crystal & symmetry & case & method & remark & result \\
\hline
single Ti-for-Ta substitution 1.2 Å under the terminating Si plane of TaSi2(10-12) & - & - & rev-vdW-DF2 & - & height of Ti above the clean surface's top atoms -1.18 Å; displacement of Ti from the lattice site 0.03 Å; distance from Ti to the nearest Si 2.55 Å; Bader charge of Ti 1.14 e; largest displacement of a host atom 0.06 Å \\
an O vacancy near the interface of SiO2 on the polar faces of 4H-SiC & - & 3.4 Å into the amorphous SiO2 from interface 1, the Si face, (0001), of 4H-SiC against SiO2, at a site bonded to 2 Si & HISS & one site in one model; the same calculation in HSE06 missed its lab check & effective correlation energy U (charge +1) -0.38 eV \\
rhodium (Rh) & Fm-3m, #225 & N-O pair (interstitial N and interstitial O), 108-site supercell & r2SCAN meta-GGA & not checked against measurements; only an order of magnitude, with no vibrational entropy & log10 of the equilibrium pairing constant (the pairs' concentration over the product of the lone atoms', all per host atom, in dilute solution at 100 °C) 3.5; log10 of the equilibrium pairing constant (the pairs' concentration over the product of the lone atoms', all per host atom, in dilute solution at 400 °C) 2.3 \\
ZnO(10-10) (wurtzite, clean surface) & - & surface O atom (bonded to 3 Zn; level with the surface's top heavy atom; one of 8 alike) & HSE06 ΔSCF on r²SCAN+rVV10 geometries & - & core-level O 1s binding energy (from the vacuum level, calibrated to one measured line) 534.64 eV; core-level O 1s binding-energy shift (relative to the substrate's own line) -0.74 eV \\
Mg-Hf co-doped wurtzite GaN with 8.33% Mg and 8.33% Hf on the cation sites & - & stress-free, one quasi-random Ga40Mg4Hf4N48 cell, lowest unconstrained path found for polarization reversal in 48 formula units & r2SCAN meta-GGA & not checked against measurements & switching barrier 97.0 meV per formula unit \\
aq. HO2⁻ oxidation of SiF3-SiH3 (Si-Si bond, Si cluster model) & - & 3 further explicit waters, etchant at 1 mol/L, multistep oxidation & LC-ωPBE-D3(BJ)/SMD//B3LYP-D4 & this method missed its lab check & Gibbs energy of the reactant complex relative to the separated reactants (25 °C) 18.7 kJ/mol; Gibbs energy of the first intermediate relative to the separated reactants (adduct, 25 °C) 12.6 kJ/mol; Gibbs energy of the second intermediate relative to the separated reactants (adduct, 25 °C) -63.7 kJ/mol; Gibbs energy of the third transition state relative to the separated reactants (Si-O forms and 3 H transfers, 25 °C) 1.0 kJ/mol; Gibbs energy of the third intermediate relative to the separated reactants (adduct, 25 °C) -28.8 kJ/mol; Gibbs energy of the fourth intermediate relative to the separated reactants (adduct, 25 °C) -52.3 kJ/mol \\
otherwise H-covered Ge(001)-2×1 & - & reaction Ge2H6(g) → GeH3* + GeH3* (dissociative adsorption) at the two atoms of one dimer (bare Ge and bare Ge), 2.56 nm² cell & r²SCAN+rVV10 & not checked against measurements; other bonds change too; the product isn't quite the equation's & reaction energy (from the separated reactants to the product) -0.61 eV \\
beta-tungsten monoboride & - & (010) top surface, current along [001], single crystal with fully diffuse surfaces & r²SCAN + a Boltzmann size-effect model & not checked against measurements; its bulk resistivity comes from a calculation that missed its lab check & thin-film resistivity at 295 K (5 nm thick) 16.2 μΩ cm; thin-film resistivity at 295 K (10 nm thick) 13.6 μΩ cm; thin-film resistivity at 295 K (20 nm thick) 12.2 μΩ cm \\
amorphous 4:1:1 indium-gallium-zinc oxide & - & O atom (neighbours Ga at 1.86 Å (which has 4 O), Zn at 2.01 Å (4 O), In at 2.14 Å (5 O), In at 2.28 Å (5 O); 2.78 Å from the defect) at an O vacancy holding one H (charge +1; as H on metal; the missing O was bonded to 3 In and 1 Ga; nearest metals In at 2.2 Å, In at 2.2 Å, In at 2.3 Å, Ga at 2.4 Å and In at 3.1 Å) & HSE06 on r²SCAN geometries & such values missed their lab check; a learned potential made the glass & quadrupole coupling C_Q of ¹⁷O -2.98 MHz; field-gradient asymmetry η 0.62 \\
amorphous Al2O3 between Ru(0001) electrodes & - & Al atom (bonded to 3 O at 1.77 to 1.85 Å and 2 Ru at 2.52 to 2.92 Å; 2.3 Å into the amorphous Al2O3 from the electrode's outer plane) in a stack & LAK ΔSCF on r²SCAN geometries & atoms' shifts narrowly missed their lab check; one small model of the interface; the stack has a lower, rebuilt form; the oxide's binding energies are probably too high & core-level Al 2p binding energy (from the Fermi level, calibrated to one measured line) 73.72 eV \\
amorphous 1:3:6 indium-gallium-zinc oxide & - & O atom (bonded to 1 In, 1 Ga and 1 Zn; 2.88 Å from the defect) at an O vacancy (charge +2; the missing O was bonded to 1 Ga and 3 Zn; nearest metals Zn at 2.2 Å, Ga at 2.5 Å, Zn at 2.6 Å, Zn at 2.7 Å and Zn at 3.4 Å) & r2SCAN meta-GGA & such values missed their lab check; a learned potential made the glass & quadrupole coupling C_Q of ¹⁷O 5.79 MHz; field-gradient asymmetry η 0.75 \\
gaseous NO3⁺ & - & in loosely held pieces, cation of: the neutral radical of the nitrato ligand & ωB97M-V//ωB97X-D3(BJ) & - & ground-state spin multiplicity 3 \\